Computed values

MgSc2O4 (Cmce) by HSE06 => V/N 11.5 Å^3/atom
RuPtBe2 (Fm-3m) by r²SCAN+rVV10 => V/N 10.8 Å^3/atom
AgGaTe2 (#122) by Boltzmann equation in r²SCAN+rVV10 => wave-like tunneling fraction of the lattice thermal conductivity at 300 K from the Boltzmann transport equation with r2SCAN 5.84 %, κph anisotropy ratio (max/min, 300 K, r2SCAN-BTE) 1.05, lattice thermal conductivity along the least conductive direction at 300 K (BTE, r2SCAN) 1.50 W/mK, mean relative phonon linewidth at 300 K (BTE, r2SCAN) 3.32 %, average lattice thermal conductivity at 300 K from the Boltzmann transport equation with r2SCAN 1.55 W/mK, r²SCAN+rVV10 κl,avg at T = 300 K and grain size d = 20 nm 0.675 W/mK; vs experiment: thermal conductivity = 1 W/(m K) (chalcopyrite, 300 K)
CaCd2Se3 (#9) by a fit to the RPA's screening (on r²SCAN's bands) => reciprocal screening length 1.15 Å⁻¹
Na2UO4 (Pbam) by an optimally tuned hybrid (PBE-based) => tuned fraction of short-range exact exchange 23.2 %, Wannier spread Ω of the orbital used for tuning 1.06 Å²
Ti3NbAl2C2 (#156) by r2SCAN => elastic shear modulus 125 GPa, E 297 GPa
LiIn2PS2 (I-4m2) by r²SCAN+rVV10 => E_f -0.85 eV/atom
Y2CuAu (#11) by r2SCAN => smallest principal value of the phonon-limited resistivity tensor at 300 K 38.32 uOhm cm
Ta2NbC3 (#71) by the Boltzmann equation for a metal (on r²SCAN's electron-phonon coupling, with PBEsol's spin-orbit correction) => 300 K mean free path of conduction electrons 3.7 nm, phonon contribution to the electrical resistivity at 300 K 22.43 uOhm cm, electrical resistivity of a square nanowire 8 nm wide at 300 K (r2SCAN, with any SOC correction) 25.4 uOhm cm, electron Drude lifetime τD at T = 300 K from r2SCAN, with spin–orbit correction if any 3.9 fs, maximum-to-minimum directional resistivity ratio from r2SCAN with any spin-orbit coupling correction 1.17, minimum over directions of the phonon-limited resistivity ρ at 300 K (r2SCAN, with SOC correction if any) 20.71 uOhm cm
CuGaGeTe4 (#82) by r²SCAN+rVV10 => aa component of the lattice thermal conductivity tensor at 300 K (BTE with r2SCAN force constants) 5.12 W/mK, lattice thermal conductivity along the b axis at 300 K (BTE, r2SCAN) 5.12 W/mK, lattice thermal conductivity along [001] at 300 K obtained by solving the BTE with r2SCAN force constants 4.63 W/mK, κ-weighted median phonon MFP (r2SCAN, BTE, 300 K) 71.6 nm, isotopically pure average lattice thermal conductivity at 300 K (r2SCAN, BTE) 5.08 W/mK, relative weight of four-phonon processes in the scattering of heat-conducting phonons at 300 K (r2SCAN Boltzmann transport) 8.2 %
NaGe2VO6 (#15) by r2SCAN => κ-weighted median phonon MFP (r2SCAN, BTE, 300 K) 20.1 nm, relative weight of four-phonon processes in the scattering of heat-conducting phonons at 300 K (r2SCAN Boltzmann transport) 8.0 %
α-KNO3 (#62) by r²SCANh, of the electrons alone, at long wavelengths => birefringence Δn 0.156, n 1.431; vs experiment: size of the birefringence = 0.172 (niter, single crystal, at 589 nm), refractive index = 1.335 (at 589 nm, lower of two listed indices)